Relaxed structures from a DFT study of interstitial Si near the interface of HfO2/SiO2 on Si(001)

They can include metastable forms and reference structures, such as a clean host or a free molecule. Learned potentials proposed many of the starting structures, and made any amorphous part.

A periodic cell (H4Hf33O130Si123), relaxed in r2SCAN:
290
Lattice="10.8885 0 0 0 10.8885 0 1.0762 -0.3654 37.9438" pbc="T T T"
O 2.869 2.725 0.127
O 8.33 8.108 0.185
Si 4.045 3.853 0.277
Si 9.474 9.263 0.254
Si 1.606 1.73 0.403
Si 2.014 7.038 0.358
Si 4.114 9.377 0.393
Si 7.526 1.793 0.545
Si 7.216 6.963 0.486
Si 9.197 3.574 0.582
Si 0.256 8.14 1.525
Si 2.84 0.044 1.589
Si 5.689 2.774 1.631
Si 8.495 0.016 1.696
Si 3.04 5.458 1.707
Si 5.644 8.19 1.722
Si 0.114 2.761 1.836
Si 8.325 5.377 1.781
Si 4.284 1.37 2.953
Si 9.799 6.788 2.98
Si 1.544 9.524 2.977
Si 7.044 9.568 3.026
Si 6.941 4.095 3.139
Si 1.572 4.153 3.054
Si 4.355 6.799 3.11
Si 9.796 1.29 3.174
Si 8.415 8.16 4.347
Si 5.64 0.021 4.363
Si 2.941 2.73 4.354
Si 8.361 2.699 4.42
Si 0.226 5.484 4.423
Si 2.924 8.184 4.365
Si 5.658 5.459 4.512
Si 0.269 10.83 4.47
Si 4.295 9.536 5.742
Si 1.617 1.364 5.766
Si 6.993 1.356 5.76
Si 4.263 4.074 5.78
Si 9.744 4.085 5.755
Si 1.58 6.841 5.762
Si 7.069 6.829 5.783
Si 9.746 9.492 5.772
Si 2.96 0.009 7.138
Si 8.373 -0.01 7.09
Si 0.224 2.72 7.109
Si 5.649 2.722 7.116
Si 8.403 5.442 7.142
Si 2.922 5.465 7.111
Si 0.215 8.154 7.141
Si 5.67 8.182 7.115
Si 4.326 1.37 8.499
Si 9.725 1.355 8.454
Si 1.573 4.107 8.466
Si 7.009 4.076 8.478
Si 4.303 6.801 8.472
Si 9.754 6.801 8.514
Si 1.579 9.521 8.48
Si 7.037 9.539 8.478
Si 5.701 0.012 9.844
Si 11.065 -0.026 9.808
Si 8.356 2.7 9.833
Si 2.969 2.779 9.808
Si 5.657 5.438 9.842
Si 2.957 8.169 9.839
Si 11.109 5.435 9.858
Si 8.374 8.169 9.852
Si 1.579 1.376 11.044
Si 9.696 4.081 11.172
Si 1.592 6.805 11.202
Si 6.996 6.811 11.201
Si 4.363 9.522 11.179
Si 9.71 9.528 11.24
Si 7.027 1.349 11.262
Si 4.325 4.096 11.253
Si 2.98 0.08 12.375
Si 11.085 2.657 12.402
Si 5.68 2.717 12.639
Si 2.975 5.5 12.593
Si 8.349 5.459 12.551
Si 5.682 8.164 12.62
Si 11.11 8.162 12.552
Si 8.327 -0.051 12.666
Si 1.542 4.032 13.71
Si 1.679 9.593 13.704
Si 4.278 1.304 13.92
Si 9.797 1.32 13.866
Si 9.728 6.82 13.918
Si 7.023 4.114 13.997
Si 4.262 6.894 14.048
Si 6.996 9.477 14.135
Si 10.947 5.194 15.05
Si 0.543 0.16 15.106
Si 2.613 2.486 15.069
Si 8.756 2.968 15.126
Si 3.276 8.76 15.195
Si 5.09 10.39 15.226
Si 5.858 5.728 15.314
Si 8.219 7.846 15.445
O 1.552 1.352 15.59
O 9.856 4.086 15.642
O 7.05 6.752 15.762
H 0.836 5.83 16.136
O 8.227 2.163 16.444
O 3.036 3.255 16.436
O 11.145 10.198 16.482
H 5.362 -0.069 16.629
O 2.467 8.639 16.649
O 5.147 5.309 16.719
O 8.867 8.136 16.935
Si 1.242 9.346 17.471
Si 7.909 2.672 17.941
O 6.477 3.42 17.858
Si 2.53 3.387 17.967
O 1.038 4.063 18.026
O 9.959 5.941 17.953
Si 5.32 4.527 18.118
Si 9.747 7.532 18.167
O 11.202 8.233 18.182
O 9.213 3.501 18.454
O 3.805 4.175 18.629
Si 10.468 4.54 18.609
O 1.891 10.286 18.609
O 2.462 1.948 18.67
O 7.695 1.374 18.861
O 5.97 5.446 19.287
Si 1.828 0.736 19.512
O 8.996 7.795 19.61
O 11.149 1.127 19.8
O 6.553 10.137 20.061
Si 7.42 0.61 20.234
O 10.703 4.785 20.181
O 8.88 0.285 20.843
Si 5.13 2.019 20.798
Si 6.414 5.191 20.814
O 2.554 0.532 20.925
Si 10.27 1.038 21.132
O 7.838 4.53 21.134
Si 9.231 8.045 21.201
Hf 5.975 8.838 21.423
O 6.753 1.5 21.48
O 5.283 4.121 21.488
O 6.364 6.676 21.469
O 10.413 9.002 21.539
O 3.355 5.873 21.633
Hf 9.765 4.523 21.834
O 4.103 8.338 21.754
O 10.051 2.483 21.909
O 7.888 8.586 22.045
O 9.352 6.626 22.05
O 2.808 3.287 22.194
Si 3.87 4.479 22.243
O 1.546 7.732 22.161
Si 3.033 7.289 22.349
O 10.977 0.318 22.39
O 5.343 10.409 22.621
Hf 3.241 1.14 22.683
Hf 0.723 9.304 23.119
O 11.308 4.862 23.168
Hf 7.617 6.718 23.306
O 2.61 10.012 23.34
Hf 6.488 0.985 23.631
O 1.588 1.889 23.699
O 6.469 5.118 23.784
O 8.34 2.039 23.93
O 4.912 2.157 23.883
O 3.819 4.745 23.87
O 8.869 4.917 23.949
O 5.894 7.744 23.932
Hf 10.465 1.604 23.983
O 3.374 7.331 24.026
Hf 1.875 3.853 24.204
Hf 4.402 9.349 24.209
Hf 10.441 6.078 24.744
O 11.466 7.884 24.653
O 10.67 -0.216 24.769
O 8.739 7.49 24.79
O 6.265 10.232 24.894
Hf 7.495 3.68 24.968
Hf 5.06 6.053 24.963
O 3.774 0.36 25.185
O 11.011 3.128 25.291
O 1.384 5.538 25.489
O 6.628 1.712 25.663
O 2.73 3.047 25.932
O 5.625 4.134 25.874
Hf 4.598 2.301 26.006
Hf 2.15 7.371 25.991
O 3.741 8.775 26.089
O 6.691 6.348 26.31
O 3.759 6.063 26.495
O 8.628 9.776 26.544
O 9.802 6.046 26.62
Hf 6.83 -0.22 26.788
Hf 8.306 7.618 26.796
Hf 10.531 10.468 26.801
O 1.488 0.81 26.91
O 8.017 3.793 26.872
O 1.273 9.145 26.891
O 9.946 1.501 27.041
Hf 3.039 10.48 26.956
Hf 0.957 2.744 27.175
O 4.796 0.73 27.453
O 6.508 8.824 27.592
Hf 6.492 4.889 27.819
O 5.011 3.346 28.129
O 1.917 6.943 28.073
O 9.948 7.959 28.084
O 10.41 3.955 28.217
O 7.361 1.085 28.254
O 2.297 3.805 28.336
Hf 8.886 2.54 28.378
Hf 3.297 5.552 28.472
O 7.996 6.165 28.522
Hf 9.931 5.883 28.772
O 5.203 6.305 28.836
O 2.771 9.703 28.915
O 10.619 10.371 28.891
Hf 11.697 8.547 29.006
Hf 5.666 1.767 29.247
O 0.939 1.901 29.365
O 7.281 3.482 29.396
Hf 5.772 8.268 29.396
O 5.459 10.45 29.753
O 3.751 1.488 29.905
O 11.085 6.942 30.133
Hf 2.391 2.965 30.215
O 9.295 1.935 30.277
O 2.984 5.096 30.383
O 7.37 8.14 30.395
Hf 3.632 10.347 30.548
Hf 10.902 0.525 30.599
O 9.522 4.702 30.745
O 4.401 8.424 30.884
O 0.884 9.381 30.912
O 5.833 2.547 31.24
Hf 7.919 3.273 31.388
O 1.954 0.867 31.615
O 1.056 3.724 31.621
Si 10.572 4.521 31.951
Si 7.705 8.401 31.955
O 3.477 3.366 32.112
O 7.079 4.956 32.08
O 9.168 7.848 32.226
Hf 11.159 7.874 32.155
O 9.874 0.13 32.282
O 2.391 7.217 32.262
O 7.465 9.96 32.28
Si 4.829 2.607 32.528
Hf 2.507 5.191 32.455
O 7.783 1.719 32.603
O 11.23 5.82 32.638
O 3.226 9.838 32.697
O 6.495 7.607 32.795
Si 8.392 0.263 32.905
O 4.278 1.113 32.893
Si 2.76 0.479 32.998
O 9.764 3.59 33.049
O 4.726 5.944 32.952
Hf 4.059 7.946 32.965
Si 6.374 5.946 33.108
O 5.445 3.326 33.855
O 11.198 8.729 33.941
O 1.937 0.769 34.32
O 2.437 5.197 34.415
O 8.232 0.071 34.526
O 7.184 5.831 34.519
Si 9.983 3.435 34.711
O 3.411 7.615 34.819
O 11.507 2.877 35.054
O 8.784 2.508 35.236
O 9.259 7.463 35.244
O 3.484 2.546 35.327
O 9.641 4.909 35.269
Si 1.956 1.956 35.437
Si 5.11 2.806 35.38
Si 2.439 6.447 35.438
Si 10.755 8.137 35.366
Si 7.804 1.245 35.549
O 6.192 1.577 35.531
Si 8.49 6.054 35.473
O 11.821 6.976 35.73
O 5.438 3.817 36.618
O 10.809 9.223 36.603
O 1.861 1.27 36.902
O 2.868 5.874 36.9
O 8.168 0.777 37.042
O 7.874 5.979 36.974
H 5.838 9.581 37.125
H 10.759 3.635 37.198
O 4.108 7.875 37.863

A periodic cell (H4Hf33O130Si123), relaxed in r2SCAN:
290
Lattice="10.8885 0 0 0 10.8885 0 1.0762 -0.3654 37.9438" pbc="T T T"
O 2.837 2.738 0.124
O 8.296 8.119 0.182
Si 4.021 3.858 0.265
Si 9.446 9.268 0.254
Si 1.578 1.738 0.397
Si 1.987 7.047 0.358
Si 4.082 9.392 0.4
Si 7.496 1.797 0.548
Si 7.182 6.972 0.472
Si 9.163 3.579 0.585
Si 0.222 8.141 1.528
Si 2.804 0.054 1.596
Si 5.655 2.777 1.631
Si 8.463 0.019 1.7
Si 3.011 5.462 1.702
Si 5.61 8.193 1.721
Si 0.081 2.763 1.833
Si 8.285 5.384 1.776
Si 4.247 1.38 2.958
Si 9.758 6.793 2.981
Si 1.505 9.531 2.98
Si 7.008 9.572 3.028
Si 6.902 4.103 3.138
Si 1.537 4.159 3.051
Si 4.318 6.806 3.111
Si 9.76 1.297 3.178
Si 5.6 0.025 4.366
Si 2.899 2.737 4.358
Si 8.32 2.705 4.424
Si 0.185 5.487 4.424
Si 2.884 8.189 4.37
Si 8.374 8.164 4.351
Si 5.617 5.464 4.515
Si 0.228 10.834 4.476
Si 4.253 9.543 5.749
Si 1.575 1.371 5.772
Si 6.948 1.363 5.766
Si 4.219 4.081 5.784
Si 9.701 4.09 5.761
Si 1.535 6.846 5.766
Si 7.025 6.834 5.788
Si 9.702 9.497 5.778
Si 2.914 0.015 7.146
Si 8.325 -0.007 7.097
Si 5.597 2.726 7.124
Si 11.066 2.723 7.117
Si 8.356 5.447 7.15
Si 2.875 5.469 7.118
Si 5.625 8.186 7.122
Si 11.057 8.157 7.149
Si 4.272 1.377 8.515
Si 9.677 1.356 8.463
Si 1.524 4.112 8.475
Si 6.956 4.08 8.484
Si 4.253 6.809 8.479
Si 9.704 6.806 8.525
Si 1.529 9.527 8.488
Si 6.988 9.544 8.489
Si 11.013 -0.025 9.823
Si 8.301 2.699 9.835
Si 2.905 2.78 9.83
Si 5.601 5.441 9.85
Si 2.906 8.177 9.847
Si 5.65 0.016 9.856
Si 11.059 5.437 9.868
Si 8.324 8.176 9.867
Si 1.509 1.379 11.075
Si 9.641 4.076 11.172
Si 1.538 6.816 11.209
Si 6.939 6.815 11.21
Si 4.305 9.534 11.192
Si 6.98 1.349 11.274
Si 4.265 4.103 11.264
Si 9.661 9.533 11.263
Si 2.92 0.086 12.402
Si 10.994 2.648 12.435
Si 8.301 5.457 12.544
Si 5.624 2.718 12.639
Si 2.909 5.51 12.604
Si 5.624 8.172 12.627
Si 11.061 8.165 12.576
Si 8.278 -0.045 12.694
Si 1.459 4.04 13.705
Si 1.619 9.603 13.742
Si 4.228 1.318 13.937
Si 9.715 1.324 13.946
Si 9.675 6.803 13.924
Si 6.976 4.113 13.982
Si 4.196 6.912 14.054
Si 6.943 9.475 14.148
Si 2.557 2.523 15.06
Si 10.866 5.169 15.082
Si 0.5 0.179 15.156
Si 8.643 2.967 15.212
Si 3.232 8.782 15.227
Si 5.048 10.404 15.243
Si 5.811 5.73 15.269
Si 8.171 7.829 15.443
O 1.514 1.383 15.605
O 9.774 4.071 15.697
O 6.991 6.746 15.767
H 0.761 5.799 16.168
O 2.95 3.372 16.392
O 8.021 2.234 16.536
O 11.127 10.236 16.549
H 5.328 -0.059 16.644
O 5.101 5.249 16.655
O 2.449 8.684 16.698
O 8.857 8.084 16.92
Si 1.214 9.363 17.53
Si 2.498 3.393 17.944
O 9.932 5.899 18.013
Si 7.797 2.658 18.084
O 6.41 3.518 18.134
O 0.991 4.007 18.109
Si 5.233 4.62 18.117
Si 9.726 7.502 18.167
O 11.179 8.207 18.182
O 2.569 1.891 18.499
O 9.165 3.442 18.518
O 3.748 4.199 18.64
Si 10.414 4.488 18.671
O 1.825 10.275 18.713
O 7.497 1.405 19.023
O 5.771 5.713 19.213
Si 1.984 0.789 19.511
O 8.954 7.788 19.59
O 6.616 10.02 19.785
O 11.409 1.355 19.96
O 10.605 4.725 20.252
Si 7.465 0.467 20.395
O 9.106 0.269 20.533
Si 6.292 5.471 20.698
O 2.931 0.625 20.796
O 7.579 4.427 20.948
Si 10.359 1.05 21.134
Si 9.189 8.001 21.18
Si 6.637 2.988 21.444
O 6.415 6.849 21.444
Hf 6.054 9.097 21.373
O 5.304 4.302 21.479
O 3.386 5.883 21.582
O 10.414 8.875 21.568
O 4.224 8.352 21.897
O 9.972 2.427 22.004
Hf 9.777 4.48 21.96
O 9.2 6.536 21.966
O 2.837 3.227 22.084
O 1.614 7.701 22.127
O 7.914 8.632 22.066
Si 3.81 4.469 22.208
Si 3.105 7.289 22.341
O 11.075 0.25 22.352
O 5.164 10.543 22.572
Hf 3.202 1.012 22.713
O 7.229 2.869 22.984
O 11.322 4.859 23.135
Hf 0.724 9.203 23.123
O 2.582 9.975 23.261
Hf 6.698 0.837 23.432
Hf 7.596 6.847 23.366
O 4.794 2.014 23.602
O 1.665 1.808 23.698
O 3.787 4.705 23.834
O 6.426 5.259 23.751
O 8.622 0.829 23.981
O 8.853 4.917 23.954
O 3.391 7.272 24.027
Hf 10.506 1.353 24.056
O 5.913 7.794 24.058
Hf 1.854 3.777 24.189
Hf 4.399 9.311 24.157
O 11.505 7.772 24.66
Hf 10.45 6.014 24.806
O 8.806 7.496 24.814
O 10.985 10.477 24.823
Hf 7.328 3.766 24.913
O 6.178 10.257 24.86
Hf 5.019 6.074 24.97
O 3.69 0.311 25.106
O 11.01 3.054 25.234
O 6.674 1.809 25.416
O 1.386 5.447 25.513
Hf 4.566 2.186 25.642
O 5.527 4.108 25.826
O 2.745 3.011 25.892
Hf 2.161 7.318 26.044
O 3.727 8.768 26.051
O 6.724 6.33 26.302
O 3.766 6.058 26.511
O 8.701 9.751 26.481
Hf 6.959 -0.175 26.645
O 9.8 6.019 26.655
O 7.958 3.786 26.849
Hf 8.342 7.626 26.819
Hf 10.599 10.405 26.831
O 1.52 0.791 26.949
O 1.334 9.103 26.937
O 9.956 1.445 26.988
Hf 3.082 10.484 26.953
Hf 0.972 2.73 27.16
O 4.779 0.911 27.312
O 6.561 8.926 27.533
Hf 6.548 4.958 27.875
O 7.296 1.16 28.133
O 1.95 6.88 28.094
O 10.005 7.959 28.067
O 10.404 3.933 28.178
Hf 8.879 2.533 28.301
O 2.269 3.799 28.319
O 4.943 3.718 28.408
Hf 3.424 5.475 28.494
O 8.043 6.203 28.561
Hf 9.98 5.867 28.788
O 5.245 6.455 28.822
O 2.835 9.703 28.916
O 10.662 10.339 28.895
Hf 0.882 8.51 29.02
Hf 5.619 1.894 29.15
O 0.917 1.907 29.358
O 7.321 3.495 29.368
Hf 5.789 8.397 29.354
O 5.454 10.55 29.676
O 3.739 1.535 29.841
O 11.106 6.932 30.143
O 9.268 1.898 30.219
Hf 2.368 2.983 30.2
O 7.395 8.234 30.343
O 2.944 5.118 30.378
Hf 3.662 10.409 30.546
Hf 10.902 0.521 30.582
O 9.561 4.685 30.735
O 4.473 8.522 30.904
O 0.917 9.376 30.913
O 5.858 2.526 31.2
Hf 7.941 3.25 31.354
O 1.964 0.88 31.588
O 1.07 3.717 31.655
Si 7.72 8.42 31.916
Si 10.59 4.526 31.965
O 7.087 4.935 32.048
O 3.51 3.384 32.069
O 2.416 7.226 32.242
O 9.181 7.859 32.181
Hf 11.173 7.883 32.155
O 9.884 0.135 32.273
O 7.471 9.966 32.293
Si 4.85 2.606 32.485
Hf 2.533 5.198 32.453
O 7.801 1.725 32.605
O 11.244 5.831 32.643
O 6.52 7.597 32.736
O 3.209 9.847 32.702
O 4.276 1.112 32.836
Si 8.405 0.268 32.905
O 4.739 5.953 32.927
Hf 4.075 7.965 32.946
Si 2.752 0.488 32.982
O 9.765 3.602 33.054
Si 6.39 5.944 33.065
O 5.448 3.313 33.829
O 11.19 8.748 33.937
O 1.926 0.795 34.297
O 2.453 5.209 34.414
O 8.252 0.08 34.527
O 7.192 5.837 34.484
Si 9.978 3.447 34.715
O 3.428 7.626 34.807
O 11.504 2.896 35.057
O 8.782 2.52 35.244
O 9.257 7.471 35.234
O 3.484 2.545 35.31
O 9.636 4.92 35.274
Si 1.951 1.97 35.426
Si 5.11 2.805 35.358
Si 2.449 6.465 35.429
Si 10.752 8.148 35.36
Si 7.805 1.251 35.544
O 6.192 1.577 35.514
Si 8.482 6.065 35.457
O 11.829 6.995 35.715
O 5.426 3.811 36.606
O 10.795 9.226 36.605
O 1.85 1.276 36.888
O 2.861 5.889 36.895
O 8.15 0.783 37.042
O 7.848 5.998 36.953
H 5.807 9.599 37.133
H 10.726 3.635 37.2
O 4.071 7.894 37.872

A periodic cell (H4Hf33O130Si123, charge +1, net moment 1 μB), relaxed in r2SCAN:
290
Lattice="10.8885 0 0 0 10.8885 0 1.0762 -0.3654 37.9438" pbc="T T T"
O 2.86 2.724 0.104
O 8.323 8.103 0.167
Si 4.037 3.85 0.272
Si 9.465 9.26 0.255
Si 1.6 1.726 0.395
Si 2.007 7.038 0.367
Si 4.105 9.374 0.389
Si 7.518 1.79 0.545
Si 7.21 6.96 0.482
Si 9.188 3.571 0.577
Si 0.246 8.14 1.527
Si 2.832 0.042 1.586
Si 5.679 2.771 1.628
Si 8.486 0.013 1.696
Si 3.034 5.454 1.707
Si 5.636 8.187 1.717
Si 0.108 2.759 1.827
Si 8.318 5.375 1.777
Si 4.275 1.369 2.951
Si 9.789 6.786 2.98
Si 1.536 9.526 2.976
Si 7.035 9.565 3.025
Si 6.932 4.095 3.134
Si 1.563 4.15 3.052
Si 4.349 6.798 3.109
Si 9.789 1.29 3.17
Si 8.406 8.16 4.347
Si 5.631 0.02 4.361
Si 2.933 2.73 4.354
Si 8.354 2.699 4.417
Si 0.218 5.483 4.422
Si 2.917 8.184 4.363
Si 5.652 5.459 4.511
Si 0.261 10.831 4.47
Si 4.287 9.537 5.741
Si 1.609 1.365 5.766
Si 6.984 1.358 5.757
Si 4.255 4.074 5.778
Si 9.735 4.085 5.753
Si 1.572 6.842 5.761
Si 7.061 6.83 5.783
Si 9.737 9.493 5.771
Si 2.952 0.011 7.139
Si 8.364 -0.007 7.089
Si 0.215 2.722 7.108
Si 5.641 2.723 7.116
Si 8.395 5.444 7.142
Si 2.914 5.466 7.11
Si 0.207 8.156 7.141
Si 5.662 8.184 7.114
Si 4.316 1.373 8.5
Si 9.717 1.357 8.454
Si 1.564 4.11 8.465
Si 7.001 4.078 8.478
Si 4.293 6.804 8.471
Si 9.746 6.804 8.514
Si 1.57 9.523 8.481
Si 7.028 9.543 8.477
Si 5.692 0.015 9.845
Si 11.057 -0.022 9.81
Si 8.35 2.702 9.834
Si 2.958 2.781 9.81
Si 5.647 5.441 9.84
Si 2.948 8.171 9.84
Si 11.103 5.439 9.858
Si 8.367 8.176 9.851
Si 1.567 1.38 11.051
Si 9.693 4.083 11.172
Si 1.583 6.809 11.205
Si 6.985 6.818 11.196
Si 4.351 9.527 11.18
Si 9.703 9.534 11.242
Si 7.021 1.352 11.262
Si 4.314 4.101 11.252
Si 2.967 0.083 12.382
Si 11.077 2.662 12.415
Si 8.345 5.469 12.538
Si 5.669 2.72 12.633
Si 2.965 5.504 12.598
Si 5.672 8.17 12.618
Si 11.103 8.169 12.555
Si 8.321 -0.044 12.67
Si 1.538 4.037 13.726
Si 1.665 9.598 13.719
Si 4.272 1.308 13.921
Si 9.784 1.327 13.884
Si 9.719 6.824 13.915
Si 7.016 4.126 13.976
Si 4.249 6.905 14.049
Si 6.987 9.482 14.134
Si 0.534 0.17 15.122
Si 2.611 2.486 15.079
Si 8.738 2.99 15.121
Si 10.933 5.201 15.053
Si 3.269 8.77 15.206
Si 5.084 10.395 15.227
Si 5.858 5.738 15.292
Si 8.209 7.849 15.438
O 1.547 1.359 15.611
O 9.84 4.097 15.662
O 7.043 6.755 15.779
H 0.814 5.841 16.145
O 8.165 2.216 16.449
O 3.05 3.228 16.465
O 11.143 10.22 16.514
H 5.358 -0.064 16.632
O 5.153 5.289 16.703
O 2.47 8.661 16.676
O 8.863 8.141 16.934
Si 1.241 9.361 17.489
Si 7.9 2.697 17.953
Si 2.527 3.379 17.981
O 6.449 3.419 17.99
O 1.038 4.058 18.035
O 9.956 5.95 17.976
Si 5.302 4.56 18.116
Si 9.743 7.545 18.16
O 11.196 8.247 18.203
O 9.21 3.506 18.474
Si 10.471 4.546 18.608
O 2.462 1.961 18.735
O 3.804 4.172 18.653
O 1.882 10.29 18.652
O 7.688 1.386 18.872
O 5.929 5.504 19.289
Si 1.813 0.738 19.55
O 8.979 7.809 19.609
O 11.126 1.122 19.834
O 6.549 10.169 20.043
Si 7.423 0.626 20.238
O 10.709 4.782 20.187
Si 5.132 2.177 20.829
Si 6.421 5.217 20.791
O 8.838 0.341 20.943
O 2.533 0.544 20.977
O 7.828 4.529 21.108
Si 10.265 1.061 21.176
Si 9.22 8.044 21.196
O 6.662 1.58 21.406
O 5.27 4.085 21.449
Hf 5.988 8.84 21.378
O 6.346 6.678 21.482
O 3.386 5.883 21.628
O 10.391 9.009 21.554
Hf 9.771 4.536 21.833
O 4.127 8.363 21.856
O 10.066 2.503 21.957
O 9.332 6.628 22.047
O 7.871 8.591 22.04
O 1.558 7.744 22.139
O 2.807 3.278 22.201
Si 3.857 4.481 22.247
O 10.97 0.322 22.422
Si 3.035 7.286 22.364
O 5.424 10.391 22.611
Hf 3.185 1.127 22.755
Hf 0.71 9.293 23.122
O 11.313 4.878 23.166
Hf 7.609 6.715 23.321
O 2.6 10.023 23.345
Hf 6.55 0.919 23.695
O 1.589 1.873 23.727
O 4.971 2.097 23.742
O 6.463 5.105 23.755
O 8.347 2.004 23.932
O 3.82 4.73 23.868
O 8.864 4.909 23.947
Hf 10.454 1.585 24.034
O 3.361 7.305 24.034
O 5.894 7.718 23.974
Hf 1.86 3.865 24.224
Hf 4.42 9.309 24.17
O 11.468 7.866 24.64
Hf 10.432 6.07 24.757
O 8.742 7.479 24.795
O 10.656 10.638 24.773
O 6.249 10.187 24.929
Hf 7.489 3.674 24.953
Hf 5.062 6.03 24.976
O 3.776 0.399 25.133
O 11.016 3.134 25.293
O 1.387 5.53 25.495
O 6.613 1.682 25.65
O 5.618 4.104 25.834
O 2.743 3.039 25.921
Hf 4.603 2.277 26.008
Hf 2.15 7.367 25.991
O 3.732 8.788 26.048
O 6.706 6.297 26.296
O 3.762 6.065 26.5
O 9.807 6.03 26.628
O 8.609 9.753 26.554
O 8.015 3.764 26.849
Hf 8.304 7.592 26.811
Hf 10.511 10.447 26.814
Hf 6.799 10.611 26.837
O 1.476 0.801 26.875
O 1.262 9.132 26.877
Hf 3.022 10.474 26.932
O 9.937 1.489 27.005
Hf 0.965 2.732 27.195
O 4.788 0.683 27.429
O 6.5 8.762 27.596
Hf 6.497 4.851 27.819
O 5.039 3.264 28.065
O 1.92 6.948 28.07
O 9.936 7.947 28.091
O 7.364 1.055 28.249
O 10.409 3.938 28.209
O 2.32 3.791 28.326
Hf 8.887 2.515 28.373
Hf 3.284 5.553 28.485
O 7.99 6.139 28.518
Hf 9.929 5.862 28.792
O 5.207 6.255 28.834
O 2.758 9.712 28.887
O 10.613 10.365 28.887
Hf 11.69 8.536 29.009
Hf 5.672 1.733 29.258
O 0.945 1.89 29.336
O 7.284 3.464 29.381
Hf 5.767 8.221 29.412
O 5.461 10.425 29.732
O 3.754 1.474 29.887
O 11.093 6.925 30.125
Hf 2.39 2.951 30.221
O 9.304 1.926 30.264
O 2.975 5.08 30.381
O 7.371 8.113 30.397
Hf 3.627 10.33 30.532
Hf 10.906 0.516 30.603
O 9.526 4.696 30.73
O 4.379 8.402 30.86
O 0.884 9.37 30.905
O 5.83 2.543 31.225
Hf 7.92 3.267 31.392
O 1.957 0.862 31.595
O 1.049 3.704 31.614
Si 10.57 4.509 31.946
Si 7.708 8.38 31.959
O 3.476 3.351 32.102
O 7.068 4.946 32.065
O 9.171 7.824 32.216
Hf 11.163 7.863 32.168
O 9.872 0.121 32.27
O 2.389 7.202 32.262
O 7.471 9.941 32.27
Si 4.83 2.596 32.523
Hf 2.507 5.177 32.47
O 7.776 1.698 32.575
O 11.231 5.805 32.631
O 3.22 9.827 32.672
O 6.487 7.593 32.788
Si 8.388 0.248 32.901
O 4.282 1.095 32.865
O 4.717 5.932 32.945
Si 2.761 0.47 32.985
O 9.745 3.582 33.031
Hf 4.052 7.935 32.978
Si 6.367 5.93 33.107
O 5.446 3.315 33.844
O 11.188 8.727 33.937
O 1.934 0.761 34.3
O 2.433 5.19 34.419
O 8.225 0.064 34.517
O 7.181 5.815 34.508
Si 9.973 3.425 34.704
O 3.403 7.604 34.815
O 11.5 2.865 35.026
O 8.769 2.5 35.212
O 9.637 4.902 35.249
O 9.249 7.456 35.227
O 3.478 2.537 35.298
Si 1.95 1.947 35.426
Si 5.104 2.797 35.377
Si 2.427 6.44 35.449
Si 10.741 8.135 35.368
Si 7.795 1.236 35.547
O 6.183 1.564 35.515
Si 8.485 6.046 35.47
O 11.808 6.969 35.713
O 5.432 3.811 36.607
O 10.802 9.22 36.598
O 1.857 1.264 36.887
O 2.854 5.872 36.905
O 8.164 0.775 37.036
O 7.871 5.971 36.966
H 5.827 9.576 37.118
H 10.74 3.623 37.185
O 4.098 7.872 37.855
